DFT results

compound, system, method, "nearest-neighbour Sb–B distance, charge state 0 [angstrom]", off-centre displacement of the Sb atom at charge 0 [angstrom]
zincblende BP, antimony at the phosphorus position (SbP), DD-RSH-CAM, 2.13, 0.01